Computed values

CdGeTe2 in Pnma, orthorhombic
functional: r2SCAN+rVV10 with independent particles and HSE06's gap, at long wavelengths
IPA birefringence Δn(0) in the static limit: 0.481
static refractive index in the independent-particle approximation: 3.34

AlCr12Rh7O48 in P1, triclinic
functional: r2SCAN+U with independent particles and r2SCAN+U's gap, at long wavelengths
IPA birefringence Δn(0) in the static limit: 0.114
static refractive index in the independent-particle approximation: 3.03